DFT results

| Compound | Space group | Case | Theory | Remark | Result |
|---|---|---|---|---|---|
| hexagonal La2O3 | - | diffusion of the Be_La-V_La complex, path: the lowest for long-range travel within one plane, charge -4 | HSE06 | the pair may not be bound; a rival form or path lies close; not checked against measurements | migration volume (positive if pressure raises the barrier) 13.0 Å3; dE_m/dε for in-plane biaxial strain, (001) plane (ε > 0 in tension) -168 meV/%; (∂Em/∂ε)_min over orientations, uniaxial stress along [100], tension positive -153 meV/%; upper limit over orientations of the slope of hopping barrier versus tensile strain, uniaxial loading along [100] 141 meV/% |
| zinc-blende GaP | F-43m | As migration by the interstitial mechanism, path: the lowest for long-range travel, charge +1 | HSE06 | a rival form or path lies close; not checked against measurements | migration volume (positive if pressure raises the barrier) -1.6 Å3; lowest slope of migration energy vs. tensile biaxial strain in the (001) plane among hop orientations -12 meV/%; strain derivative of the migration barrier for biaxial strain in the (001) plane (tensile positive), maximum over orientations 43 meV/%; (∂Em/∂ε)_min over orientations, uniaxial stress along [110], tension positive -68 meV/%; upper limit over orientations of the slope of hopping barrier versus tensile strain, uniaxial loading along [110] 67 meV/% |
| hexagonal GeO2 | - | Ti interstitial migration, path: the lowest for long-range travel along one line, charge +4 | r2SCAN | a rival form or path lies close; not checked against measurements | migration volume (positive if pressure raises the barrier) 1.2 Å3; dE_m/dε for in-plane biaxial strain, (001) plane (ε > 0 in tension) -1 meV/%; (∂Em/∂ε)_min over orientations, uniaxial stress along [100], tension positive -46 meV/%; upper limit over orientations of the slope of hopping barrier versus tensile strain, uniaxial loading along [100] 25 meV/% |
| Si2N2O | No. 36 | Co interstitial migration, path: the lowest for long-range travel along one line, charge 0 | r2SCAN | a rival form or path lies close; not checked against measurements | migration volume (positive if pressure raises the barrier) 0.2 Å3 |
| baddeleyite (ZrO2) | - | Ag interstitial migration, path: the lowest for long-range travel, charge +2 | PBEsol | a rival form or path lies close; not checked against measurements | migration volume (positive if pressure raises the barrier) 12.9 Å3 |
| cubic Y2O3 | - | diffusion of the N_O-V_O complex, path: the lowest for long-range travel, charge -1 | PBEsol | a rival form or path lies close; not checked against measurements | migration volume (positive if pressure raises the barrier) 1.9 Å3; lowest slope of migration energy vs. tensile biaxial strain in the (001) plane among hop orientations -53 meV/%; strain derivative of the migration barrier for biaxial strain in the (001) plane (tensile positive), maximum over orientations 29 meV/%; (∂Em/∂ε)_min over orientations, uniaxial stress along [110], tension positive -42 meV/%; upper limit over orientations of the slope of hopping barrier versus tensile strain, uniaxial loading along [110] 26 meV/% |
| wurtzite BeO | - | S interstitial migration, path: the lowest for long-range travel along one line, charge +2 | PBEsol | a rival form or path lies close; not checked against measurements | migration volume (positive if pressure raises the barrier) 1.8 Å3; dE_m/dε for in-plane biaxial strain, (001) plane (ε > 0 in tension) -94 meV/%; (∂Em/∂ε)_min over orientations, uniaxial stress along [100], tension positive -49 meV/%; upper limit over orientations of the slope of hopping barrier versus tensile strain, uniaxial loading along [100] -10 meV/% |
| θ-Al2O3 | No. 12 | Cl interstitial migration, path: the lowest for long-range travel along one line, charge +1 | PBEsol | a rival form or path lies close; not checked against measurements | migration volume (positive if pressure raises the barrier) -1.0 Å3; dE_m/dε for in-plane biaxial strain, (001) plane (ε > 0 in tension) 46 meV/%; dE_m/dε (uniaxial stress ∥ [100], tensile ε > 0) -76 meV/% |